First-principles data

- bare In0.5Ga0.5As(110), etch step *AsH2 + *AsH → *As + AsH3(g) (AsH3 forming from AsH2 and a neighbouring AsH; once the site has reacted with 3 HCl), 1.46 nm² cell: r2SCAN+rVV10 (remark: other bonds change too; the alloy is an ordered stand-in; the initial surface may have a lower form; the product's form varies between like surfaces) ZPE correction to the reaction energy, separated products -0.05 eV
- amorphous Ru₈₀P₂₀ with one added Zn atom, seeded in the largest open-volume sites and relaxed, site-averaged: PBEsol on r2SCAN geometries (remark: not checked against measurements; a learned potential made the glass; some hops end in hardly any well) solution energy at the easiest hop's saddle against bulk Zn 1.82 eV
- the reaction CH3C(CH)NCCHN* → CH2C(CH)NCCHN* + H* on Co/Si-terminated CoSi2(110): optB88-vdW//rev-vdW-DF2 (remark: not checked against measurements) ΔE of reaction with adsorbates at infinite separation 0.47 eV
- CHOH/Ru(101̄5) precovered with tmm at a density of 2.2 nm⁻², 1.35 nm² cell, tmm: trimethylenemethane: rev-vdW-DF2 (remark: the layer rearranges into a lower form than its reference; the layer has a lower arrangement that the search missed; the search may have missed a lower arrangement of the layer) shortest C–Ru bond length between adsorbate and surface 2.04 Å, carbon–hydrogen bond length in the adsorbate 1.11 Å, carbon–oxygen bond length in the adsorbate 1.39 Å, oxygen–hydrogen bond length in the adsorbate 0.99 Å
- pristine (0001) facet of β-phase Si₃N₄, C atom (bonded to 3 H and N; one of 6 alike) of intact adsorbed HfCp(NMe2)3, adsorbate coverage of 0.67 per nm²: r2SCAN ΔSCF on r2SCAN+rVV10 geometries (remark: not checked against measurements; the surface is metastable, as it has a lower form; partly dissociated, with a bond stretched by over 18%; at best metastable, as a reacted form is lower) ΔE_B(C 1s) relative to C bound to one N and 3 H in gaseous (C5H5)Hf[N(CH3)2]3 0.40 eV, initial-state contribution to ΔE_B(C 1s), referenced to the C site with one N and 3 H neighbors in Hf(C5H5)(NMe2)3(g) 1.32 eV, C 1s final-state shift with respect to C bonded to 3 H and N in the free HfCp(NMe2)3 molecule -0.92 eV
- diamond (110) face with all other surface sites capped by H atoms, reaction H(g) + SiH2Cl* → SiH2* + HCl(g) (abstraction by a radical) at a surface C atom, H* on an C next to the site, 1.07 nm² cell: transition-state theory on RPBE//r2SCAN+rVV10 (remark: r2SCAN+rVV10 missed its lab check on barriers) log rate (base 10, s⁻¹ per free site) with the gas at 1 Torr as the initial state, at 700 °C 3.9, log rate (base 10, s⁻¹ per free site) with the gas at 1 Torr as the initial state, at 900 °C 4.2, log rate (base 10, s⁻¹ per free site) with the gas at 1 Torr as the initial state, at 1100 °C 4.4
- monoclinic zirconia, Y_{Zr}–Nb_{Zr} center, charge +1, spin 1/2, about C1 symmetry, nucleus: Y with 7 O at 2.18 to 2.36 Å, part of the defect, 2.36 Å from the atom with the most spin: HSE06 (remark: the isotropic part lacks core polarization) smallest-magnitude principal value of the ⁸⁹Y hyperfine tensor 3.12 MHz, intermediate-magnitude principal value of the ⁸⁹Y hyperfine tensor 3.29 MHz, largest-magnitude principal value of the ⁸⁹Y hyperfine tensor 3.58 MHz
- Ga₂O₃ in the amorphous state, Ga atom (neighbours O at 1.82, 1.83, 1.87 and 1.88 Å; nearest metal Ga at 2.99 Å; 4.13 Å from the defect) at an O vacancy with one H 3.0 Å away (charge 0; as H on metal; the missing O was bonded to 3 Ga; the metals nearest to the vacant site are Ga at 1.2 Å, Ga at 1.8 Å, Ga at 2.5 Å, Ga at 3.1 Å and Ga at 3.2 Å): r2SCAN (remark: a learned potential made the glass; this form is never the stable one in HSE06) s-like net spin within the atom's PAW radius 0.002 electrons, α minus β p-electron population in the atom's PAW sphere 0.002 electrons, d-projected spin population within the atomic PAW sphere 0.001 electrons
- baddeleyite-type hafnium oxide, Liᵢ–Ti_{Hf} center, lowest formation energy configuration for each q: DD-r2SCAN (remark: the supercell may bias an open shell's anisotropy; not checked against measurements) lowest eigenvalue of the elastic dipole tensor in charge state 0 (positive for lattice expansion) -4.4 eV, middle principal value of the elastic dipole tensor P_ij at q = 0 (positive = expands the crystal) -2.0 eV, largest eigenvalue of the defect force-dipole tensor at charge 0 (positive when the defect expands the lattice) 3.9 eV
- (110) surface of ZnF₂, ligand transfer F* + AlCl(CH3)2 → Cl* + AlF(CH3)2, which hands Cl to a top Zn atom (originally bonded to 5 F; already with 1 Cl in place of as many F), in-plane supercell area: 1.65 nm2: RPBE//r2SCAN+rVV10 (remark: r2SCAN+rVV10 missed its lab check on barriers; a higher saddle may lie on the way; a lower path may exist; other bonds change too) E_TS − E_IS 0.42 eV, transition-state energy relative to the separated reactants 0.15 eV, backward barrier from the adsorbed product state 0.05 eV
- the reaction Al(Me-amd)(CH3)2* → Al(CH3)2* + Me-amd* on Co(0001), Me-amd: N,N'-dimethylacetamidinate: RPBE//rev-vdW-DF2 E_TS relative to the gas-phase reactant 0.86 eV
- (101) face of α-cristobalite (SiO₂) bearing 4.9 single silanols (≡Si–OH) per square nanometre, reaction O-InMe2* + H2Se → O-InMe(SeH)* + CH4 (co-reactant's ligand exchange; following O-H* + InMe3 → O-InMe2* + CH4; the grafted In is bonded to one O and one OH of the surface), computational cell spanning 1.63 nm^2: transition-state theory on HSE06-D3(BJ)//r2SCAN+rVV10 with a ωB97M-V cluster correction (remark: r2SCAN+rVV10 missed its lab check on barriers) log10(k_f/s⁻¹) at 300 °C starting from the adsorbed pre-reaction complex 4.0, log10(k_f/s⁻¹) at 400 °C starting from the adsorbed pre-reaction complex 5.0
- tetragonal (P42/nmc) Hf0.5Zr0.5O2 with C on 3.12% of the anion sites and compensating vacancies on 3.12% of the O sites, stress-free, one quasi-random Hf16Zr16C2O60 cell: HSE06 (remark: not checked against measurements; the tetragonal cell is distorted, and is tetragonal only on average) mean high-frequency relative permittivity 4.81
- bare Al(111), ordered monolayer of the thiol C6H6S (R-SH → RS* + ½ H2, R = phenyl), 4.84 molecules per nm², 2 per cell: rev-vdW-DF2 (remark: this kind of calculation missed its lab check; such changes were mostly too negative; a thicker slab binds a little more weakly) Φ_coated − Φ_uncoated -0.81 eV
- amorphous multicomponent oxide with In, Ga and Zn cations in a mole ratio of 1:4:1, O atom (bonded to 2 Ga and 1 Zn; to 3 Ga and 1 Zn without the defect; 2.74 Å from the defect) at interstitial H (charge +1; as a hydroxyl; nearest metals Ga at 2.3 Å, Zn at 2.4 Å, Zn at 2.4 Å, Ga at 2.7 Å and Ga at 3.0 Å): r2SCAN (remark: not checked against measurements; a learned potential made the glass; without the cell's charged background, about 0.2 eV higher per unit of positive charge; with the core hole its sign may differ) initial-state O 1s core-level binding energy shift relative to the O average in the defect-free film 0.18 eV, initial-state O 1s core-level binding energy shift relative to the same atom in the defect-free structure -0.16 eV
- SiH₃CH₃ on the Si-terminated (101̄2) surface of TaSi₂ precovered with 9.2 Cl/nm², periodic surface cell of 1.53 square nanometres: rev-vdW-DF2 (remark: the surface itself rearranges; the layer has a lower arrangement that the search missed; may include a further rebuilding of the surface; the layer is metastable) carbon–hydrogen bond length in the adsorbate 1.10 Å, carbon–silicon bond length in the adsorbate 1.88 Å, maximum Si–H bond distance in the adsorbate 1.50 Å
- Cl on O's site in amorphous In-Ga-Zn oxide (In:Ga:Zn = 2:3:1), charge +1, as a chloride ion, with Cl bonded to Ga at 2.32 Å, In at 2.55 Å, Zn at 2.57 Å: r2SCAN (remark: a learned potential made the glass) highest harmonic frequency from a partial Hessian of the defect atoms only 320 1/cm, AIM charge q(Cl) of that atom -0.64 e
- bixbyite In2O3 (Ia-3), Ru on In's site, charge +1, spin 1, on the In site with 6 O at a mean 2.18 Å, about Ci symmetry, nucleus: In with 6 O at 2.11 to 2.22 Å, 3.83 Å from the atom with the most spin, mean of 2 alike: r2SCAN on HSE06 geometries C_Q(¹¹⁵In) -134 MHz, local spin population from Voronoi analysis 0.003 electrons
- net reaction MoF₆(g) + 2SiCl₄(g) + 7H₂(g) = MoSi₂(s) + 8HCl(g) + 6HF(g): ωB97M(2) with measured sublimation enthalpies and rev-vdW-DF2's formation energy of the solid (remark: the same calculation in ωB97M-V missed its lab check) reaction enthalpy at 298 K 4.25 eV
- aluminum nitride, point defect Hf_{Al}, total magnetization (μB): 1 for q = 0, 2 for q = -1: DD-r2SCAN (remark: the spin is unsure) E(0/−1) - E_VBM 5.98 eV, E_CBM - E(0/−1) 0.66 eV
- Cl replacing Al at the coincidence-site interface joining the (111) face of Al$_{3}$Sc to the N-terminated (000$\bar{1}$) face of wurtzite AlN, interfacial solute density of one atom per 1.16 nm², 4:13 surface cells in coincidence at 13.9°, AlN side strained by 3.2% and 3.2%: r2SCAN (remark: this method missed its lab check; an idealized interface, with no sites tried inside the AlN; the conductor would break within itself first; the fracture surfaces are metastable; includes a transfer of charge that parted faces wouldn't have) Δ(2γ_int) per solute atom in the Rice-Wang model, solute on the AlN fracture surface (negative = embrittling) -0.15 eV, change in ideal work of separation per unit area on solute segregation, solute remaining on the AlN surface -0.02 J/m^2
- MgZnSe₂ (P4̄m2), point defect Sc_{Zn}, alloy with ordered site occupancies: DD-RSH-CAM nearest-neighbour Sc–Se distance, charge state +1 2.54 Å, off-center distance of the Sc dopant, charge state +1 0.00 Å, nearest-neighbour Sc–Se distance, charge state 0 2.62 Å, off-center distance of the Sc dopant, charge state 0 0.01 Å
- gas-phase dissociative ionization e⁻ + Cr(CO)5(NCMe) → Cr(CO)5 + MeCN⁺ + 2 e⁻, NCMe: acetonitrile: B2GP-PLYP-D3(BJ)//ωB97X-D3(BJ) (remark: not checked against measurements) thermodynamic energy threshold E_thr at 0 K 13.62 eV
- gas-phase protolysis Pt(CH3)(cod)(OH) + H2O → Pt(cod)(OH)2 + CH4, cod: 1,5-cyclooctadiene: PW6B95-D3(BJ)//ωB97X-D3(BJ) (remark: the same calculation in ωB97M-V missed its lab check on transition metals' reaction enthalpies) heat of reaction ΔH at 298 K -13.3 kJ mol⁻¹
- otherwise H-covered Ge(110), band of the scissor of SiH2 bonded to C and Ge (one mode per cell) at the reacting site after the step SiH3CH3(g) → SiH2CH3* + H* (at two bonded surface atoms (bare Ge and bare Ge)), 1.4 nm² cell: r2SCAN+rVV10 (remark: not checked against measurements; the product may have lower forms) out-of-plane IR intensity per cell 0.6 km/mol
- [Sn(C₂H₇NO)(OH)(H₂O)]⁺ in aqueous solution, seesaw, singlet, ligand bound by 1 alcohol OH and 1 amine N, protonated at coordinated alcohol O; ligand, in any protonation state: ethanolamine: ωB97M-V/SMD//B3LYP-D4 with 12 explicit outer waters total IAO charge on the outer water molecules 0.10 e
- gas-phase ligand exchange between WO₂Cl₂ and BBr₃ to form WO₂BrCl and BBr₂Cl: ωB97M-V//ωB97X-D3(BJ) (remark: not checked against measurements) enthalpy of the singlet transition state for step 2 of 2 relative to the separated reactants at 298 K 21.1 kJ mol⁻¹
- polar Pca2₁ HfO₂ containing Gd on 6.25% of cation sites together with compensating O-site vacancies on 1.56% of O sites, in-plane cell vectors of the polar phase's (111) plane scaled by 0% biaxial strain, own orientation of lowest energy, one special quasi-random Hf₃₀Gd₂O₆₃ cell: PBEsol (remark: not checked against measurements) energy above the polar Pca2_1 film 0.0 meV per formula unit
- BAs (F-43m) at 6.25% C occupancy of the As site (2.3×10²¹ C atoms per cm³), without spin-orbit coupling, periodic arrangement of neutral dopant atoms, undoped bulk r2SCAN cell dimensions: r2SCAN (remark: not checked against measurements) rigid-band E_V − E_F of the undoped host at the same hole density 0.596 eV, Fermi-level DOS of the undoped crystal in the rigid-band approximation (RBA) at the same hole density p 6.4e+21 per eV per cm³
- Ge dangling bond (back-bonds to two Ge and one Si) near the interface of SiO₂ on strain-relaxed Si₀.₂₅Ge₀.₇₅(001), 0.5 Å into the Si0.25Ge0.75 from interface 2, total charge 0, reaction: Ge• + HCl → Ge-Cl + H: HISS (remark: one path at one site in one model; the released atom ends up bonded, not free; an end point may not be fully relaxed; not checked against measurements) final-state energy, E_FS, with the bare neutral dangling bond and HCl in the gas phase as the energy zero -0.11 eV
- zinc orthostannate (P4₁22), point defect As_{Sn}: r2SCAN nearest-neighbour As–O distance, charge state +1 1.83 Å, off-center distance of the As dopant, charge state +1 0.04 Å
- H₂ adsorbed on the Cl-precovered (8.6 nm⁻²), Al/Sc-terminated Al₃Sc(111) surface, periodic surface cell of 1.16 square nanometres: rev-vdW-DF2 (remark: this method missed its lab check on clean surfaces; it binds differently on the clean surface) ΔE_ads relative to the clean surface (positive = weaker adsorption) 0.22 eV